r2SCAN+U shifted to the HSE06 gap run on Rb3MnO3 (P21/c) finished: refractive index at 589 nm (at 40° from a) = 1.74, refractive index at 589 nm (along b) = 1.87, refractive index at 589 nm (at 49° from c) = 1.91
r2SCAN meta-GGA run on La2CuAgAs2O2 (P-4m2) finished: mean Bader charge (La) = 2.01 e, mean Bader charge (Cu) = 0.22 e, mean Bader charge (Ag) = -0.02 e, mean Bader charge (As) = -0.76 e, mean Bader charge (O) = -1.35 e
r2SCAN meta-GGA run on LaRu (P63/mmc) finished: mean interband ε2 from 800 to 2500 nm = 14
r2SCAN meta-GGA run on SrLa4Mg5 (P4/mmm) finished: field gradient Vzz (Sr) = -3.25 ×10²¹ V/m², field gradient's asymmetry (Sr) = 0.00, quadrupole coupling size (Sr) = 23.9 MHz, highest NQR line (Sr) = 3.99 MHz
r2SCAN meta-GGA run on Pr3NiGa10 (Pmmm) (remark: 4f levels left out) finished: theoretical band gap = 0.00 eV
r2SCAN meta-GGA run on Sc8CN3S3 (R-3m) finished: theoretical band gap = 0.00 eV
r2SCAN meta-GGA run on V4W3Mo4 (I4/mmm) finished: permittivity at 633 nm (ε1) = -1.9, permittivity at 633 nm (ε2) = 26
r2SCAN+rVV10 run on C9H18Cl2N6OS (P-1) finished: electron density of states mass = 5.8 m_e, effective density of conduction states at 300 K = 3.5e+20 per cm³, distance to the next conduction band = 0.08 eV, hole mass = 4.2 m_e, hole density of states mass = 10 m_e, effective density of valence states at 300 K = 8.4e+20 per cm³
r2SCAN meta-GGA run on BiGaO3 (Pmc21) finished: bulk over shear modulus = 1.82, longitudinal sound speed = 4.62 km/s, transverse sound speed = 2.60 km/s, mean sound speed = 2.90 km/s, Debye temperature = 368 K, minimum lattice thermal conductivity = 1.0 W/(m K)
r2SCAN meta-GGA run on Ti4ZnGaC2 (P-6m2) finished: absorption of a small sphere in water (400 to 700 nm) = 14 μm²/μm³, absorption of a small sphere in water (700 to 1350 nm) = 6.7 μm²/μm³
r2SCAN meta-GGA run on RuRh3In4 (P4/mmm) finished: elastic constant (C11) = 248 GPa, elastic constant (C12) = 143 GPa, elastic constant (C13) = 132 GPa, elastic constant (C33) = 262 GPa, elastic constant (C44) = 91.1 GPa, elastic constant (C66) = 95.0 GPa
r2SCAN+rVV10 shifted to the HSE06 gap run on layered caesium antimony iodide finished: refractive index at 589 nm (across c) = 3.27, refractive index at 589 nm (along c) = 3.19
r2SCAN+rVV10 run on Y6NiTe5 (C2/m) finished: elastic constant (C46) = 10.2 GPa
r2SCAN+rVV10 run on C12H10I3N2Sb (P-1) finished: elastic constant (C45) = -1.2 GPa, elastic constant (C46) = 0.3 GPa, elastic constant (C56) = 0.1 GPa
r2SCAN meta-GGA run on SrLa2WO7 (P21/c) finished: bulk modulus = 106 GPa
HSE06 hybrid DFT run on Na2HoWO4(PO4) (Ibca) (remark: 4f levels left out) finished: theoretical band gap = 6.47 eV
r2SCAN meta-GGA run on La3Ni2Ru (P4/mmm) finished: quadrupole coupling size (Ru) = 33.4 MHz, highest NQR line (Ru) = 10.0 MHz
r2SCAN+U run on NaPuCl6 (Fm-3m) finished: sizes of spin moments (with spin-orbit coupling, Pu) = 3.03 μB
r2SCAN shifted to the HSE06 gap run on BiZr3F15 (P-1) finished: refractive index at long wavelengths = 1.61, electronic permittivity = 2.61, refractive index at 589 nm = 1.63, birefringence at long wavelengths = 0.021, birefringence at 589 nm = 0.022, Abbe number = 58
HSE06 hybrid DFT run on MgIr2Ge2 (P4/nmm) finished: theoretical band gap = 0.00 eV
HSE06 hybrid DFT run on C12H12I2N2Zn (C2/c) finished: theoretical band gap = 3.32 eV
r2SCAN+rVV10 shifted to the HSE06 gap run on C10H24N2NiO6 (C2) finished: refractive index at long wavelengths = 1.52, electronic permittivity = 2.32, refractive index at 589 nm = 1.54, birefringence at long wavelengths = 0.052, birefringence at 589 nm = 0.055, Abbe number = 73
r2SCAN+rVV10 run on PbWO4I (C2/m) finished: field gradient Vzz (Pb) = -12.4 ×10²¹ V/m², field gradient's asymmetry (Pb) = 0.83, field gradient Vzz (W) = 10.3 ×10²¹ V/m², field gradient's asymmetry (W) = 0.23, field gradient Vzz (I) = 144 ×10²¹ V/m², field gradient's asymmetry (I) = 0.04
r2SCAN meta-GGA run on Na3In3RuO8 (R-3m) finished: quadrupole coupling size (In) = 177 MHz, highest NQR line (In) = 29.3 MHz, field gradient Vzz (Ru) = 18.3 ×10²¹ V/m², field gradient's asymmetry (Ru) = 0.23, quadrupole coupling size (Ru) = 204 MHz, highest NQR line (Ru) = 60.5 MHz
r2SCAN meta-GGA run on Li2AgBi (F-43m) finished: interband ε2 (3 eV) = 15, interband ε2 (5 eV) = 6.0
r2SCAN meta-GGA run on PdAgGa4 (Fddd) finished: mean Bader basin volume (Pd) = 20.2 Å³, mean Bader basin volume (Ag) = 20.1 Å³, mean Bader basin volume (Ga) = 16.5 Å³
r2SCAN+rVV10 shifted to the HSE06 gap run on C16H8Cl2Cu2N4O2 (P-1) finished: refractive index at long wavelengths = 2.51, electronic permittivity = 6.32, birefringence at long wavelengths = 1.386, birefringence at 589 nm = 1.576, onset of direct absorption at 1 per μm = 1.02 eV, theoretical onset above band gap = 0.21 eV
r2SCAN+U run on Ni3OF5 (P1) finished: distance to the next valence band of its spin = 0.16 eV
r2SCAN meta-GGA run on NiGeP3 (Cc) finished: energy of formation = -0.22 eV/atom
r2SCAN meta-GGA run on HfPdPtIn (F-43m) finished: energy of formation = -0.85 eV/atom
r2SCAN meta-GGA run on YSc3Hf2N6 (C2/m) finished: absorption of a small sphere in water (400 to 700 nm) = 16 μm²/μm³, absorption of a small sphere in water (700 to 1350 nm) = 29 μm²/μm³
r2SCAN meta-GGA run on silver antimony disulfide (AgSbS2) (Fdd2) finished: mean Bader charge (Ag) = 0.48 e, mean Bader charge (Sb) = 1.23 e, mean Bader charge (S) = -0.86 e